According to r²SCAN+rVV10, perovskite-phase CaTiO3 with Hf occupying 2 of the Ti sites in 8 formula units (P21, one SQS, σij = 0, pseudocubic frame with a ≤ b ≤ c) (remark: not checked against measurements; includes local shifts around the defects) has an average polar displacement of Ti along a of 0.000 Å, a site-averaged Ti polar displacement δb of 0.000 Å, an average c-axis polar displacement of titanium atoms of 0.005 Å and an ionic contribution to the polarization based on formal charges of 0.2 μC/cm². At the optB88-vdW//rev-vdW-DF2 level, the elementary step SiHCl* + * → SiH* + Cl* on Mo3Si(110) with Si termination (remark: not checked against measurements) shows an energy of reaction with all species adsorbed separately of 0.05 eV. At the ωB97M-V//ωB97X-D3(BJ) level, the gas-phase ion-pair formation e⁻ + TiBr4 → TiBr3⁺ + Br⁻ + e⁻ (remark: not checked against measurements) shows a 0 K thermochemical threshold energy of 8.55 eV. At the HSE06-D3(BJ)//r²SCAN+rVV10 level, the reaction [C2H3O2]* + Hf(MeCp)2Me(OMe) → Me* + [C2H3O2]Hf(MeCp)2(OMe) (Hf(MeCp)2Me(OMe) = methoxo(methyl)bis(methylcyclopentadienyl)hafnium) at a full inhibitor layer of acetic acid (bound by AcOH + OH* → C2H3O2* + H2O; 3.4 per nm²) on amorphous SiO2 with 4.1 OH/nm² (1.45 nm² surface unit cell) (remark: not checked against measurements; one patch of a glass that a learned potential made; the slab has a lower form) shows an adsorbed-product state energy with respect to the isolated reactants of -1.54 eV.